{"compound": "H6HfK2", "space_group": "No. 189", "system": "Cs_K, 1 of 12 replaced", "method": "DFT (PBEsol)", "substitution energy [eV]": 0.46}
{"compound": "Mo2S2SeTe", "space_group": "No. 8", "method": "HSEsol", "calculated band gap [eV]": 1.31}